DFT results

- amorphous InGaZnO₄ with a low mass density of 5.53 g cm⁻³, O atom (bonded to 1 In and 2 Ga; 3.08 Å from the defect) at an O vacancy holding two H (charge +2; as one H on metal and a hydroxyl; the missing O was bonded to 1 Ga and 2 Zn; nearest metals Ga at 2.1 Å, Zn at 2.2 Å, Zn at 2.5 Å, Zn at 3.3 Å and Ga at 3.9 Å): HSE06 on r2SCAN geometries (remark: such values missed their lab check; a learned potential made the glass) NQCC C_Q for ¹⁷O 5.76 MHz
- amorphous 4:2:3 indium-gallium-zinc oxide, O atom (of a hydroxyl; neighbours Zn at 1.98 Å (which has 4 O), In at 2.17 Å (5 O), In at 2.58 Å (5 O); H at 0.982 Å; 0.98 Å from the defect) at interstitial H (charge +1; as a hydroxyl; nearest metals Zn at 2.5 Å, In at 2.6 Å, In at 2.9 Å, In at 3.1 Å and Ga at 3.2 Å): HSE06 on r2SCAN geometries (remark: such values missed their lab check; a learned potential made the glass; the sign means little, as η is near 1) NQCC C_Q for ¹⁷O 5.81 MHz, quadrupolar asymmetry parameter η_Q 0.98
- amorphous In-Ga-Zn oxide (In:Ga:Zn = 2:2:1), O atom (bonded to 1 In, 1 Ga and 2 Zn; to 1 Ga and 2 Zn without the defect; 3.06 Å from the defect) at interstitial H (charge +1; as a hydroxyl; nearest metals Zn at 2.3 Å, Zn at 2.5 Å, In at 2.7 Å, Ga at 2.9 Å and Ga at 3.0 Å): LAK on r2SCAN geometries (remark: such values missed their lab check; a learned potential made the glass; includes a lasting rearrangement of the glass; the sign means little, as η is near 1) NQCC C_Q for ¹⁷O 2.19 MHz
- non-crystalline Ga₂O₃, O atom (bonded to 3 Ga; 4.00 Å from the defect) at an O vacancy holding one H (charge -1; as H on metal; the missing O was bonded to 3 Ga; nearest metals Ga at 1.6 Å, Ga at 1.9 Å, Ga at 2.4 Å, Ga at 3.2 Å and Ga at 3.5 Å): LAK on r2SCAN geometries (remark: such values missed their lab check; a learned potential made the glass; metals trap two of the electrons, and in HSE06 such forms are almost never as stable as charge +1) NQCC C_Q for ¹⁷O 4.59 MHz
- amorphous In-Ga-Zn oxide (In:Ga:Zn = 2:1:1), O atom (bonded to 1 In and 3 Zn at 1.94 to 2.18 Å), defect-free, quenched sample 3: r2SCAN (remark: such values missed their lab check; a learned potential made the glass) NQCC C_Q for ¹⁷O -1.81 MHz, quadrupolar asymmetry parameter η_Q 0.36